DFT results

| Formula | System | Functional | Remark | Carbon–carbon bond length in the adsorbate [Å] | d_max(Ru-C) within the adsorbate [Å] | Intramolecular C–O bond length of the adsorbed species [Å] |
|---|---|---|---|---|---|---|
| Ru(Me-amd)2(CO)2 adsorbed on Ru(0001) precovered with 4.4 C2H5 per nm² | 1.59 nm² cell, Me-amd: N,N'-dimethylacetamidinate | rev-vdW-DF2 | the layer rearranges into a higher form than its reference, and a lower one may exist; the search may have missed a lower arrangement of the layer | 1.50 | 2.04 | 1.27 |